First-principles data

r²SCAN gives Ca1 Mg3 in Fm-3m (same cell size and shape as Mg3La) a density of states within about 0.2 eV of the Fermi level of 0.534 states/eV per atom, a mean Fermi velocity of 6.811 10⁵ m/s, a Drude plasma energy (mean over directions) of 5.018 eV and a resistivity times mean free path, ρλ (mean over directions) of 15.19 10⁻¹⁶ Ω m².
SCAN+rVV10 gives Cd3 Mg1 S4 in P3m1 (+3% [0001] uniaxial strain) an energy relative to the unstrained cell of 4.954 meV/atom and a uniaxial stress, positive in tension of 2.282 GPa.
PET-MAD-S 1.6 (machine-learned potential) gives Ca1 O2 in Cmcm a volume of 14 Å³/atom.
r²SCAN+D3(BJ) gives Cu4 S6 Si1 Sn1 in Cm (-3.6% equibiaxial strain in (001)) a volume of 18 Å³/atom.
GGA-PBEsol gives delafossite AgAlO2 in R-3m (-0.8% biaxial strain in the (0001) plane) a lowest optical phonon at the zone centre (negative if imaginary) of 97.03 cm⁻¹, a mean lattice thermal conductivity at 300 K of 49.33 W/(m K), a lattice thermal conductivity across the c axis at 300 K of 53.73 W/(m K), a lattice thermal conductivity along the c axis at 300 K of 40.54 W/(m K) and a mean lattice thermal conductivity at 300 K with a single isotope of each element of 49.95 W/(m K).
r²SCAN+rVV10 predicts that Fe2NiZnN in P4/mmm has a density of states within about 0.4 eV of the Fermi level of 0.513 states/eV per atom, a spin polarisation near the Fermi level of -56.27 % and a largest spin moment on one atom of 2.447 μB.
PET-OMat-S (machine-learned potential) predicts that Cr1 Mo2 Ta3 in P4/mmm (same cell size and shape as Ta3WMo2) (remark: without LO-TO splitting) has a highest zone-center phonon frequency of 235 cm-1.
PET-OMat-S (machine-learned potential) gives Ag1 Hf1 Pt2 in I4/mmm (remark: without LO-TO splitting) a highest zone-center phonon frequency of 169 cm-1.
SevenNet-l3i5 (machine-learned potential) gives Ge1 La4 Sn3 in Cm a volume of 31 Å³/atom.
PET-OMat-S (machine-learned potential) gives S2 Te1 Zn3 in I-4m2 (+2.4% equibiaxial strain in (001)) a volume of 24 Å³/atom.
GGA-PBEsol predicts that Ca1 Cu1 Ge1 in P63/mmc has a formation energy of -0.5 eV/atom.
r²SCAN0 predicts that Li4 S1 Se3 Sn2 Te2 in P1 has a calculated smallest direct gap of 3.684 eV.